Simulation summary

Task: estimate the r2SCAN+rVV10 result for Mg/Ta co-substituted AlN in the layered hexagonal phase, kept flat, with cation-site fractions of 16.7% and 8.33%, respectively (Al36Mg8Ta4N48 SQS supercell, one configuration, coherent with wurtzite (0001) at 0% biaxial strain).
Answer: effective CN of N 3.7 and mean bond length around N 1.867 Å

Q: What does r2SCAN+rVV10//rev-vdW-DF2 give for the reaction Al(C2H5)3* → Al(C2H5)2* + C2H5* on Al/Ni-terminated NiAl(110) precovered with 3.0 (Cp) per nm² (1.64 nm² cell) (remark: the same calculation in rev-vdW-DF2 missed its lab check on clean surfaces' barriers)?
A: The reaction barrier measured from the adsorbed reactant is 1.45 eV and the ETS relative to the gas-phase reactant is 0.39 eV.

Task: estimate the ωB97M-V//ωB97X-D3(BJ) result for gaseous CH3OCH (remark: not checked against measurements; the ion is at best metastable).
Answer: EA_adiab -0.35 eV

Q: What does transition-state theory with Eckart tunneling on CCSD(T)//ωB97X-D3(BJ) give for gas-phase ligand exchange between Zn(C2H5)2 and Si2H6 to form ZnH(C2H5) and CH3CH2SiH2SiH3 (remark: not checked against measurements; its basis overbinds saddles with such heavy atoms, so the barrier is probably too low)?
A: The log10 k_HPL at 100 °C (k in cm³/molecule/s) is -32.5, the log10 k_HPL at 200 °C (k in cm³/molecule/s) is -28.9, the log10 k_HPL at 300 °C (k in cm³/molecule/s) is -26.4 and the log10 k_HPL at 400 °C (k in cm³/molecule/s) is -24.7.

Task: estimate the r2SCAN+rVV10 result for a free-standing (001) slab of tetragonal (P42/nmc) Hf0.5Zr0.5O2 with 2 cation layers (hkl in the 3.6 × 3.6 × 5.2 Å cell setting, plane-by-plane Hf/Zr alternation, pristine surfaces, symmetry enforced) (remark: not checked against measurements).
Answer: bulk energy of the parent phase with respect to monoclinic P21/c bulk 94.5 meV per cation

Q: What does scalar-relativistic LDA give for an isolated pair of neutral C and F atoms (lowest electronic state found, relative to the separate atoms) (remark: not checked against measurements)?
A: The E_int at R = 0.25 Å is 836.0 eV, the E_int at R = 0.3 Å is 580.1 eV, the E_int at R = 0.35 Å is 416.6 eV, the E_int at R = 0.4 Å is 297.7 eV, the E_int at R = 0.45 Å is 210.8 eV and the E_int at R = 0.5 Å is 148.0 eV.

Task: estimate the detailed balance with unit sticking on rev-vdW-DF2 result for Pt(CH3)2(cod) adsorbed on Si-terminated PtSi(011) (axes b < a < c) (cod: 1,5-cyclooctadiene) (remark: this method missed its lab check on binding energies).
Answer: log10 of the desorption rate constant in s⁻¹ at 200 °C -2.5, log10 of the desorption rate constant in s⁻¹ at 300 °C 1.2 and log10 of the desorption rate constant in s⁻¹ at 400 °C 3.7

Task: estimate the LAK + Boltzmann transport with a constant mean free path result for Ca2SnGe2 [P4/mbm, no. 127] (crystal structure from r2SCAN) (remark: not checked against measurements).
Answer: transverse orbital magnetoresistance Δρ/ρ at Bλ = 100 T nm (averaged over three axes) 2.0 %, transverse orbital magnetoresistance Δρ/ρ at Bλ = 1000 T nm (averaged over three axes) 47 %, longitudinal orbital MR ratio [ρ(B) − ρ(0)]/ρ(0) at Bℓ = 100 T nm, three-axis mean 0.66 % and longitudinal orbital MR ratio [ρ(B) − ρ(0)]/ρ(0) at Bℓ = 1000 T nm, three-axis mean 14 %

Task: estimate the PBEsol on r2SCAN geometries result for Mn diffusion by exchange with a vacancy in Al3Sc [Pm-3m, no. 221] (on the Al sublattice, in a pair with one Al vacancy) (remark: not checked against measurements).
Answer: solute–vacancy binding enthalpy at 0 K (positive when the pair is bound) -0.07 eV

Q: What does harmonic transition-state theory on optB88-vdW//rev-vdW-DF2 give for COOH(a) → CO2(a) + H(a) on the Cu(111) facet (remark: the same calculation in rev-vdW-DF2 missed its lab check on barriers)?
A: The log10 of the forward rate constant in s⁻¹ at 200 °C is 2.0, the log10 of the forward rate constant in s⁻¹ at 300 °C is 4.0, the log10 of the forward rate constant in s⁻¹ at 400 °C is 5.5 and the log10 of the reverse rate coefficient in s⁻¹ per surface site at 300 °C, for unit coverages of the reacting species is -3.3.

Q: What does PBE0-D3(BJ)//ωB97X-D3(BJ) give for the gas-phase dissociative ionization e⁻ + YCp → Y⁺ + Cp + 2 e⁻ (remark: not checked against measurements; a ground state's spin is unsure)?
A: The reaction threshold energy from thermochemistry at 0 K is 10.22 eV.

Q: What does transition-state theory on r2SCAN+rVV10 give for the etch step CF4(g) → CF3 (on 1 O) + F (on 1 Hf) (CF4 breaking its C-F bond) on bare amorphous HfO2 surface (simulation cell with a 1.19 nm² cross-section parallel to the surface) (remark: not checked against measurements; one patch of a glass that a learned potential made)?
A: The log10 of the rate of passing over the activation barrier in s⁻¹ per available site, gas reactant at 1 Torr, 25 °C is -18.3, the log10 of the rate of passing over the activation barrier in s⁻¹ per available site, gas reactant at 1 Torr, 250 °C is -9.5, the log10 of the rate of passing over the activation barrier in s⁻¹ per available site, gas reactant at 1 Torr, 600 °C is -4.6, the log10 of the first-order rate constant in s⁻¹ for reaction of the adsorbed reactant at 25 °C is -15.5, the log10 of the first-order rate constant in s⁻¹ for reaction of the adsorbed reactant at 250 °C is -3.6 and the log10 of the first-order rate constant in s⁻¹ for reaction of the adsorbed reactant at 600 °C is 2.8.